r2SCAN+rVV10 predicts that MgAgLaTe3 (P21/m) (calculated at 300 K) has a third-order force as a percentage of the second-order force for classical thermal displacements of 22, a four-phonon percentage of the total scattering rate of heat-carrying phonons of 9 and an off-diagonal contribution to lattice thermal conductivity in percent of 16.
DFT (r2SCAN) predicts that Li4As2O7 (P-1) (calculated at 300 K) has a third-order force as a percentage of the second-order force for classical thermal displacements of 17, a four-phonon percentage of the total scattering rate of heat-carrying phonons of 15 and an off-diagonal contribution to lattice thermal conductivity in percent of 7.
r2SCAN+rVV10 predicts that ScBr3 (R-3) (calculated at 300 K) has a third-order force as a percentage of the second-order force for classical thermal displacements of 20, a four-phonon percentage of the total scattering rate of heat-carrying phonons of 14 and an off-diagonal contribution to lattice thermal conductivity in percent of 6.
DFT (r2SCAN) gives InMnY3S7 (P63) (calculated at 300 K) a third-order force as a percentage of the second-order force for classical thermal displacements of 19, a four-phonon percentage of the total scattering rate of heat-carrying phonons of 6 and an off-diagonal contribution to lattice thermal conductivity in percent of 22.
DFT (r2SCAN) predicts that V3CuO8 (P-1) (calculated at 600 K) has a third-order force as a percentage of the second-order force for classical thermal displacements of 22, a four-phonon percentage of the total scattering rate of heat-carrying phonons of 13 and an off-diagonal contribution to lattice thermal conductivity in percent of 19.
DFT (r2SCAN) predicts that MgNaH3 (Pnma) (calculated at 300 K) has a third-order force as a percentage of the second-order force for classical thermal displacements of 21, a four-phonon percentage of the total scattering rate of heat-carrying phonons of 13 and an off-diagonal contribution to lattice thermal conductivity in percent of 8.
DFT (r2SCAN) predicts that Ga2SrS4 (I422) (calculated at 600 K) has a third-order force as a percentage of the second-order force for classical thermal displacements of 25, a four-phonon percentage of the total scattering rate of heat-carrying phonons of 16 and an off-diagonal contribution to lattice thermal conductivity in percent of 10.
r2SCAN+rVV10 predicts that TaCl4 (C2/m) (calculated at 600 K) has a third-order force as a percentage of the second-order force for classical thermal displacements of 23, a four-phonon percentage of the total scattering rate of heat-carrying phonons of 31 and an off-diagonal contribution to lattice thermal conductivity in percent of 10.